transition-state theory on r2SCAN+rVV10 (no better than guessing on published processes) predicts that the initial uptake of tricarbonyl(trimethylenemethane)ruthenium after the inhibitor acetylacetone (enol) (100 Pa; a layer with a one-molecule gap in each cell wherever it stays) on bare Pt(111) versus amorphous SiO2 with 4.1 OH per nm² (precursor at 10 Pa) (remark: this method missed its lab check on sticking probabilities; first steps on ideal surfaces, not a film's selectivity; one patch of a glass that a learned potential made; the limits are for a further step that takes 1 s or no time; the reference surface relaxed to a lower form; the slab has a lower form; this approach missed its lab check on selectivity; uptake on Pt(111) may be too high) has a lower bound on the base-10 logarithm of the uptake rate on Pt(111) relative to SiO2 at 250 °C of 7.3, a lower bound on the base-10 logarithm of the uptake rate on Pt(111) relative to SiO2 at 350 °C of 7.0, an upper limit of log10 of the uptake rate on Pt(111) over that on SiO2 at 250 °C of 8.8 and an upper limit of log10 of the uptake rate on Pt(111) over that on SiO2 at 350 °C of 10.3.